{"formula": "ZrAl4C4", "sg": "P-3m1", "xc": "DFT (r2SCAN)", "minimum over directions of the phonon-limited resistivity ρ at 300 K (r2SCAN, with SOC correction if any) [μΩ·cm]": 65.25}
{"formula": "Mg5Rh6Ge", "sg": "Immm", "xc": "DFT (r2SCAN)", "minimum over directions of the phonon-limited resistivity ρ at 300 K (r2SCAN, with SOC correction if any) [μΩ·cm]": 6.30}
{"formula": "Ti3GeN", "sg": "No. 63", "xc": "DFT (r2SCAN)", "minimum over directions of the phonon-limited resistivity ρ at 300 K (r2SCAN, with SOC correction if any) [μΩ·cm]": 16.15}
{"formula": "Ti8Al", "sg": "No. 63", "case": "spin-orbit: if heavy", "xc": "DFT (r2SCAN)", "minimum over directions of the phonon-limited resistivity ρ at 300 K (r2SCAN, with SOC correction if any) [μΩ·cm]": 86.77, "r2SCAN electrical resistivity anisotropy ratio (max/min, including any SOC correction)": 2.13, "ρ_ph(77 K) from Ziman's formula (r2SCAN, with any SOC correction) [μΩ·cm]": 16.26, "temperature coefficient of the phonon-limited resistivity at 300 K (r2SCAN, with any spin-orbit correction) [% per K]": 0.371, "electron Drude lifetime τ_D at T = 300 K from r2SCAN, with spin–orbit correction if any [fs]": 7.8, "Drude plasma energy at the r2SCAN level, with any correction for the spin-orbit interaction [eV]": 2.31}